Simulation summary

| Crystal | Space group | Case | Method | Remark | Result |
|---|---|---|---|---|---|
| monoclinic hafnium oxide | - | Al–Sn defect pair (AlHf–SnHf), charge -3, atom: O with 1 Al at 1.84 Å, 1 Hf at 2.05 Å and 1 Sn at 2.21 Å, 1.8 Å from the defect | r2SCAN | - | ground-state Bader charge of O -1.43 e; change in O Bader charge relative to the perfect crystal -0.14 e |
| Ba-doped polar orthorhombic HfO2 (Pca2₁) with Ba on 3.12% of cation sites and charge-compensating vacancies on 1.56% of O sites | - | (111) film, +1% biaxial strain, one Hf31BaO63 SQS | r²SCAN+rVV10 | - | average AIM (Bader) charge of Ba 1.53 e; average AIM (Bader) charge of Hf 2.73 e; average AIM (Bader) charge of O -1.37 e |
| Si(001)-2×1 with adsorbed H on all spectator sites | - | band of the symmetric Si-H stretch of SiH2 bonded to Cl and Si (one mode per cell) at the reacting site after the step SiH2Cl2(g) → SiH2Cl* + Cl* (at the two atoms of one dimer (bare Si and bare Si)), A_cell = 2.4 nm² | r²SCAN+rVV10 | not checked against measurements; this method's intensities are noisy on Si and Ge, and weak ones by twofold or more; the product may have lower forms | IR intensity per cell with the field normal to the surface 4.0 km/mol |
| orthorhombic CaAuIn2 | Cmcm, orthorhombic | structure optimized with r2SCAN, axes chosen so that b > c > a | r2SCAN | - | a-axis ρ₀λ figure of merit in the constant-mean-free-path approximation 17.1 ×10⁻¹⁶ Ω m²; b-axis ρ₀λ figure of merit in the constant-mean-free-path approximation 23.8 ×10⁻¹⁶ Ω m²; c-axis ρ₀λ figure of merit in the constant-mean-free-path approximation 20.9 ×10⁻¹⁶ Ω m²; ρ0λ from the directionally averaged conductivity in the constant-mean-free-path approximation 20.2 ×10⁻¹⁶ Ω m² |
| CHCHCHCHCH dissociation into CHCHCH and C2H2 on the Si-terminated (011) surface of MnP-type RhSi (lattice axes b < a < c) | - | - | r²SCAN+rVV10//rev-vdW-DF2 | the same calculation in rev-vdW-DF2 missed its lab check | ETS − EIS, with the adsorbed reactant as initial state 1.38 eV |
| gas-phase reaction MoF5(NMe2) → MoF5 + NMe2 | - | - | a collision-limit estimate on PBE0-D3(BJ) | not checked against measurements | maximum possible log10 k∞ at 200 °C, k∞ in s⁻¹ -1.0; maximum possible log10 k∞ at 300 °C, k∞ in s⁻¹ 2.6; maximum possible log10 k∞ at 400 °C, k∞ in s⁻¹ 5.2 |
| amorphous InGaZnO4 with a surface OH density of 6.9 nm⁻² | - | intact adsorbed Zr(NMe2)4, θ = 0.86 nm⁻² | r²SCAN on r²SCAN+rVV10 geometries | one small patch, and a learned potential made the glass; the surface is metastable, as it has a lower form; at best metastable, as a reacted form is lower | vacuum level with the adsorbate relative to that of the adsorbate-free surface -0.46 eV |
| Si4O5N2 on (001)-oriented Si | - | Si dangling bond (backed by three Si, a model of the Pb1 centre) near the interface, 1.0 Å into the Si from interface 2, total charge 0, reaction: Si-H → bare Si + H on a nearby anion | r2SCAN | one path at one site in one model; the end is hardly a minimum; only H's modes are counted, with one too many at the saddle; the same calculation in HSE06 missed its lab check | zero-point energy contribution to the forward reaction barrier for hydrogen (¹H) -0.032 eV; ZPE correction to the forward barrier (D) -0.023 eV; change in reverse barrier height due to zero-point energy, H case -0.067 eV; ZPE(transition state) − ZPE(final state) for deuterium -0.047 eV; zero-point energy of the products minus that of the reactants, with hydrogen 0.035 eV; ZPE correction to ΔE_rxn with D in place of H 0.025 eV |